Simulation summary

r2SCAN meta-GGA run on InGaZnO4 (amorphous, low density, 4.75 g/cm³), O atom (bonded to 1 In, 1 Ga and 1 Zn; 3.77 Å from the defect) at interstitial H (charge -1; as a hydroxyl; nearest metals Ga at 2.3 Å, Zn at 2.5 Å, Ga at 2.7 Å, Ga at 2.8 Å and Zn at 3.0 Å) (remark: not checked against measurements; a learned potential made the glass; it may ionize in a larger cell; metals trap two of the electrons, and in HSE06 such forms are almost never as stable as charge +1; includes a lasting rearrangement of the glass; without the cell's charged background, about 0.2 eV higher per unit of positive charge; with the core hole its sign may differ) finished: initial-state O 1s binding-energy shift (relative to its element's mean in the defect-free film) = -0.06 eV, initial-state O 1s binding-energy shift (relative to the same atom without the defect) = 0.18 eV